Computed values

Calculations on LiBaBO₃ in P2₁/c, No. 14 with r2SCAN meta-GGA yield a pressure coefficient of the band gap dE_g/dP of 35.1 meV/GPa, a calculated slope of E_g versus the natural logarithm of volume of -2.42 eV, a calculated volume deformation potential of the minimum direct band gap of -2.42 eV and a bulk modulus of 69.0 GPa.

With r2SCAN+rVV10, we obtain for lithium hydrogen sulfate in P2₁/c, No. 14 a pressure coefficient of the band gap dE_g/dP of 118 meV/GPa, a calculated slope of E_g versus the natural logarithm of volume of -2.52 eV, a calculated volume deformation potential of the minimum direct band gap of -2.91 eV and a bulk modulus of 21.4 GPa.